Simulation summary

ωB97X-D3(BJ) gives the gas-phase insertion Al(CH3)2Cl + SiHCl → Al(SiHClCH3)(CH3)Cl a Hirshfeld charge on the Al in the product of 0.47 e and a Hirshfeld charge on the Si in the product of 0.20 e.